Simulation summary

When Li4BaNaSi2 (space group P21/m) (2 + 2 superlattice) is calculated with GGA-PBE, the Ba–neighbour distance averaged over the 12 closest atoms is 3.479 Å and the Na–neighbour distance averaged over the 12 closest atoms is 3.465 Å.